First-principles data

- amorphous In-Ga mixed oxide with a molar In-to-Ga ratio of 3:1, O atom (bonded to 1 In and 2 Ga at 1.87 to 2.27 Å), pristine, quenched model 5: LAK on r²SCAN geometries (remark: such values missed their lab check; a learned potential made the glass) ¹⁷O QCC (C_Q) -3.99 MHz